Calculated properties

## W, substitutional Mn impurity neighboring a lattice vacancy (Mn(W)–V(W)), in the lowest form on its migration path
RPBE results
local magnetic moment on the solute atom: 2.5 μ_B
change in total magnetic moment due to the defect: 2.1 μ_B